Calculated properties

Br2 I4 Na2 Th1 (C2/m) by r2SCAN+D3(BJ)-ATM+SOC (remark: doubtful: it relaxed to a cell whose proportions differ from the given one's by over 8%) -> formation enthalpy -1.8 eV/atom
HfAuZn2 (F-43m), on the lattice of HfPdZn2 by TM -> DOS near E_F (about ±0.2 eV) 0.311 states/eV per atom, Fermi-surface average of v_F 7.318 10⁵ m/s
Ge1 Zn3 (Pm3̄m) by r2SCAN+D3(BJ)+SOC -> DOS near E_F (about ±0.2 eV) 0.311 states/eV per atom
Ge2 Ir1 Sr1 (R3̄m), +2.25% (0001) biaxial strain, out-of-plane dimension fixed by DFT-PBEsol -> DOS near E_F (about ±0.2 eV) 0.699 states/eV per atom, Fermi-surface average of v_F 3.926 10⁵ m/s, strain energy E_s 16.58 meV/atom, average of the two in-plane principal stresses (tension taken as positive) 5.421 GPa
Ag1 Cu7 O4 (C2/m) by DFT-PBEsol (remark: doubtful: the cell and its end members may not have kept one structure) -> ΔH_mix relative to Cu₂O (Cmcm) and Ag₂O (Cmcm) 6.564 meV/atom
In1 K1 O2 (P6₃/mmc) by DFT-PBEsol -> ε_s 10
As2 Ba1 Cd1 Sr1 (Cmc2₁), (001) plane strained biaxially by -2% by PET-OMat-S (machine-learned potential) -> strain energy E_s 6.089 meV/atom, average of the two in-plane principal stresses (tension taken as positive) -1.592 GPa
Al1 Mn1 Os1 (P4/nmm), under uniaxial strain of -1% in the [100] direction by DFT-PBEsol -> lowest q = 0 optical phonon frequency ν_opt (minus sign if imaginary) 120.4 cm⁻¹
ordered Hg₀.₂Zn₀.₈Te (I4̄m2) by DFT-HSE06 -> calculated band gap E_g 1.5 eV
As2 B4 P1 Sb1 (Pmm2), (100) plane strained biaxially by +0.5% by DFT-r2SCAN -> strain energy E_s 0.738 meV/atom, average of the two in-plane principal stresses (tension taken as positive) 1.745 GPa
Cl2 Hg1 O2 Sr2 (C2/m), (001) plane strained biaxially by +1% by DFT-PBEsol -> cell volume per atom 22 Å³ per atom
As3 Cu2 P1 Y2 Zn2 (Cm) by DFT-PBEsol (remark: without LO-TO splitting) -> highest Γ-point phonon frequency 296 cm⁻¹